## ZnSiSb2 (11-20) (space group No. 156), thickness t = 4.3 Å
PET-OMat-S (machine-learned potential) results
surface energy: 0.33 J m⁻²

## orthorhombic ZnGeN2 (1 0 0) (space group No. 33), thickness t = 8.3 Å
revPBE results
remark: doubtful: it includes the strain energy of another functional's geometry
surface energy: 1.52 J m⁻²